Q: What does PBEsol+DMFT give for Sn$_{3}$CoBa [I4mm]?
A: The largest persistent d-electron local moment in the paramagnet is 0.204 Bohr magnetons, the maximum instantaneous local moment of a d shell is 1.383 Bohr magnetons and the mass enhancement factor is 1.302.